DFT results

a-InGaZnO4 (cooling rate 270 K/ps), O atom (bonded to 2 Ga and 1 Zn; 2.63 Å from the defect) at an O vacancy holding one H (charge +1; as H on metal; the missing O was bonded to 1 In and 3 Zn; nearest metals Zn at 1.9 Å, Zn at 2.3 Å, In at 2.6 Å, Zn at 2.9 Å and Ga at 3.2 Å) by DFT (r2SCAN) (remark: not checked against measurements; a learned potential made the glass; includes a lasting rearrangement of the glass; without the cell's charged background, about 0.2 eV higher per unit of positive charge; with the core hole its sign may differ) => initial-state O 1s core-level shift (CLS) from the mean O binding energy in the defect-free film -0.13 eV, initial-state oxygen 1s core-electron binding energy minus that of the same atom without the defect -0.16 eV